First-principles data

HSE06 gives SrCu2SiTe4 in No. 121 a net magnetization of 0.00 μB/atom.
r²SCAN gives rhombohedral CaC6 an enthalpy of formation of -0.07 eV per atom.
r²SCAN gives Sc7As3Se6 in No. 123 a shear modulus μ of 49 GPa and an E-modulus of 122 GPa.
r²SCAN predicts that ScIrSe3 in No. 62 has an enthalpy of formation of -0.99 eV per atom.
r2SCAN+U gives BeCo2O4 in No. 227 (temperature: 300) a phonon thermal conductivity in the c direction at room temperature from the BTE with r2SCAN+U force constants of 78.52 W/(m K).
an optimally tuned hybrid gives wurtzite silicon carbide a theoretical E_g of 3.48 eV. Experiment gives it a band gap of 3.3 eV (2H, indirect).
DD-RSH-CAM with spin-orbit coupling predicts that CsZnAuTe2 in No. 67 has a theoretical E_g of 2.59 eV.
GGA-PBEsol gives Mg2InO2(BO3) in No. 10 a bulk modulus B_0 of 136 GPa.